Simulation summary

Calculations on TaH (Cccm) with DFT-LDA yield a N(E) within ~0.2 eV of E_F of 0.236 states/eV per atom and a mean magnitude of the group velocity on the Fermi surface of 6.745 10⁵ m/s.
Calculations on Pt3ZrMg2 (P4/mmm) with GGA-PBEsol (remark: doubtful) yield a N(E) within ~0.2 eV of E_F of 0.478 states/eV per atom.
Calculations on Al2PdHf (P4/mmm) with r²SCAN yield a N(E) within ~0.2 eV of E_F of 0.384 states/eV per atom, a mean magnitude of the group velocity on the Fermi surface of 6.629 10⁵ m/s, a Drude plasma energy ħω_p averaged over directions of 5.401 eV, a bare in-plane plasma frequency ω_p,ab of 5.488 eV, a c-axis unscreened plasma energy of 5.222 eV and a product of resistivity and electron mean free path, averaged over directions of 12.05 10⁻¹⁶ Ω m².
With r²SCAN, we obtain for Ti2NSb (P63/mmc) a N(E) within ~0.2 eV of E_F of 0.481 states/eV per atom.
With GGA-PBEsol, we obtain for MoAl (P4/nmm) a N(E) within ~0.2 eV of E_F of 0.491 states/eV per atom, a mean magnitude of the group velocity on the Fermi surface of 4.537 10⁵ m/s, a Drude plasma energy ħω_p averaged over directions of 4.544 eV, a bare in-plane plasma frequency ω_p,ab of 4.978 eV, a c-axis unscreened plasma energy of 3.519 eV and a product of resistivity and electron mean free path, averaged over directions of 12.65 10⁻¹⁶ Ω m².
With TM, we obtain for Ca2Co3Au (R-3m) a N(E) within ~0.2 eV of E_F of 0.693 states/eV per atom, a spin polarization P close to the Fermi level of -53.87 % and a largest local magnetic moment (spin contribution) of 1.478 μ_B.
With SCAN, we obtain for CdTlSbTe (R3m) a N(E) within ~0.2 eV of E_F of 0.050 states/eV per atom.
Calculations on NiBaSi2 (R3m) with GGA-PBEsol yield a N(E) within ~0.2 eV of E_F of 0.417 states/eV per atom, a mean magnitude of the group velocity on the Fermi surface of 4.287 10⁵ m/s, a VRH shear modulus G of 39.39 GPa, a VRH-averaged elastic modulus E of 101.5 GPa, an elastic constant C11 of 152.6 GPa and an elastic constant C12 of 71.30 GPa.
With HSE, we obtain for AlAuV (P63/mmc) (remark: not the ground state) a N(E) within ~0.2 eV of E_F of 0.259 states/eV per atom, a spin polarization P close to the Fermi level of 15.53 %, a VRH shear modulus G of 65.00 GPa, a VRH-averaged elastic modulus E of 166.2 GPa, an elastic constant C11 of 261.3 GPa and an elastic constant C12 of 100.8 GPa.
With r²SCAN, we obtain for Fe2YGeSi (I4mm) (biaxial ε_∥ = -0.75%, (001) plane) (remark: doubtful: it relaxed to a cell whose proportions differ from the given one's by over 8%) a N(E) within ~0.2 eV of E_F of 0.301 states/eV per atom, a spin polarization P close to the Fermi level of 8.47 %, a largest local magnetic moment (spin contribution) of 2.701 μ_B, an energy difference ΔE with respect to the unstrained lattice of 1.379 meV per atom and an average of the two in-plane principal stresses (tension taken as positive) of -1.837 GPa.
With vdW-DF2, we obtain for LaPtGa (P63/mmc) a N(E) within ~0.2 eV of E_F of 0.812 states/eV per atom.
With HSE, we obtain for delafossite CoPdO2 (biaxial ε_∥ = -1.2%, (0001) plane) a N(E) within ~0.2 eV of E_F of 0.076 states/eV per atom, an energy difference ΔE with respect to the unstrained lattice of 4.124 meV per atom and an average of the two in-plane principal stresses (tension taken as positive) of -5.543 GPa.